First-principles data

NaICl2 (P6_3/mmc), (10-10) facet, 7.6 Å slab by r2SCAN -> surface energy 0.09 J/m²
RhAgRb2Cl6, film with its surfaces parallel to the (10-10) planes, about 12 Å thick, orientation given in the ordered crystal's axes, with cesium in place of the outermost rubidium by PBEsol -> electron affinity 3.28 eV
Cu2AgPS4 (Pmn2_1), Pb_{Ag} defect, substitution level 1/4 by r2SCAN+SOC (remark: doubtful: it includes the strain energy of another functional's geometry) -> substitution energy 1.28 eV
Zr5Sb3P (P63/mcm), neutral P vacancy, 36-atom cell, from the pure elements by PBEsol -> defect formation energy 1.74 eV
Ca4Co3NiO4 (Fmmm) by r2SCAN -> net moment 0.25 μB per atom
RhInSr3O6 (R-3c), Ni_{Rh} defect, substitution level 1/4 by WC -> net spin moment of the cell 1 μB, largest spin moment on one atom 0.769 μB
Pt4CuAl3 (C2/m), Ga substituting for Al (next to 4 Al and 8 Pt), 1 in 12 by HSE06 -> density of states within about 0.4 eV of the Fermi level 0.178 states/eV per atom
La2O (P4/mmm), (110) facet, 10.2 Å slab by BLYP -> work function 1.20 eV
Al8GaInAs8Sb2 (Pm) by LAK -> energy of formation -0.46 eV per atom
NaCdPS4 (I-4) by r2SCAN (remark: doubtful) -> mean electron mass 0.47 electron masses
Al3Mg2B10 (P6/mmm) by r2SCAN+D4 -> density of states within about 0.4 eV of the Fermi level 0.086 states/eV per atom
AlInTiHf (P4mm), Zr_{Hf} defect, substitution level 1/8 by PBEsol -> density of states within about 0.4 eV of the Fermi level 0.756 states/eV per atom
ZrCuF6 (C2/m) by PBEsol+U -> calculated band gap 2.49 eV
PtPd3Si8 (C2/m) by AM05 -> calculated band gap 0.00 eV
Sn2HfS2Se4, 2D form by optB88-vdW -> calculated widest gap near the Fermi level 0.405 eV, calculated gap between filled and empty levels 0.405 eV
ScZr4In (Cmmm), (010) surface, 14.1 Å film by r2SCAN -> work function 3.91 eV
RbBS3 (P2_1/c), (001) facet, 11.2 Å slab by r2SCAN -> ionization potential 5.07 eV
AlHgCsF6 (P312), H_{i} (q = 0) defect, pure-element reservoirs, 27-atom supercell by r2SCAN -> defect formation energy 0.36 eV
NbS (P-3m1), Pb_{Nb} defect, substitution level 1/18 by r2SCAN+SOC -> density of states within about 0.4 eV of the Fermi level 0.558 states/eV per atom
IrRu4 (P-6m2) by HSE06 -> density of states within about 0.4 eV of the Fermi level 0.606 states/eV per atom
AlBaSiF (P4/nmm), V_{Si} (q = 0) defect, pure-element reservoirs, 32-atom supercell by r2SCAN (remark: doubtful) -> defect formation energy 1.55 eV
M'-TaYO4, Fe_{Ta} defect, substitution level 1/4 by PBEsol -> substitution energy 7.26 eV
GaIr3Y2 (R-3m) by r2SCAN-L -> density of states within about 0.4 eV of the Fermi level 0.620 states/eV per atom
In2MgGeO6 (R3), V_{Mg} (q = 0) defect, simulation box of 40 atoms by r2SCAN -> mean outward shift of the defect site's first shell of neighbours 0.108 Å, largest shift of a host atom 0.253 Å
Nb2PtGa3 (P63/mmc), neutral Nb vacancy, 36-atom cell, from the pure elements by AM05 (remark: doubtful: it includes the strain energy of another functional's geometry) -> defect formation energy 3.14 eV
V4PS8 (F-43m) by mBEEF -> density of states within about 0.4 eV of the Fermi level 0.390 states/eV per atom, spin polarisation near the Fermi level -59.18 %, largest spin moment on one atom 1.048 μB
ordered CdS0.75Te0.25 (Cm) by PET-OMAD-S+D3(BJ) (machine-learned potential) -> bulk modulus 58 GPa
CrMo4 (I4/m), (110) facet, 9.7 Å slab by HISS (remark: doubtful: it includes the strain energy of another functional's geometry) -> surface energy 3.87 J/m²
CuRu3Ta2Ti2 (R3m), Pt_{Cu} defect, substitution level 1/4 by BEEF-vdW (remark: doubtful: it includes the strain energy of another functional's geometry) -> substitution energy -0.95 eV
PtSe (R-3m) by SG4 -> density of states within about 0.4 eV of the Fermi level 0.511 states/eV per atom
2H-NbS2 by r2SCAN+rVV10 (remark: doubtful: a missing or small moment may come from starting with too little spin, or none) -> density of states within about 0.4 eV of the Fermi level 0.693 states/eV per atom
RbScS2 (R-3m), (11-20) surface, 9.5 Å film by HSE06 -> ionization potential 4.74 eV